First-principles data

| Formula | Symmetry | Functional | Result | experimental value |
|---|---|---|---|---|
| MoTeSe | P-6m2 | r2SCAN with spin-orbit coupling | spin splitting at the valence edge in r2SCAN 197 meV; spin splitting at the conduction edge in r2SCAN 17 meV; valley splitting of the valence edge in r2SCAN 197 meV | - |
| TiS2 | R-3m | vdW-DF3-opt2 | density 3.03 g/cm³; energy above competing phases 31 meV/atom; states at Fermi level 0.11 per eV per atom | TiS2 (C6, P-3m1): density = 3.27 g/cm³ |
| NASICON-type NaTi2(AsO4)3 | - | r2SCAN with independent particles and HSE06's gap | electronic permittivity by independent particles 3.37; Abbe number 25.7; spread of the onset of absorption between polarisations 0.12 eV; absorption coefficient at 589 nm 0.00 per μm | - |
| KCuSe | P63/mmc | r2SCAN+rVV10 with independent particles and HSE06's gap | electronic permittivity by independent particles 5.78; spread of the onset of absorption between polarisations 2.50 eV; limiting solar efficiency of a film 500 nm thick 32.5 %; absorption coefficient at 589 nm 6.66 per μm | - |
| BaCdTe2 | Pnma | r2SCAN+rVV10 | calculated least direct gap 1.70 eV | - |
| CdNbO3 | I4122 | r2SCAN | density 5.55 g/cm³; cohesive energy 5.43 eV/atom | - |
| InBAs2 | I-42d | r2SCAN | magnetic moment 0.0 μB/atom | - |
| BaPbSn4 | P6/mmm | r2SCAN | density 7.30 g/cm³; energy above competing phases 40 meV/atom; cohesive energy 3.29 eV/atom; states at Fermi level 0.48 per eV per atom | - |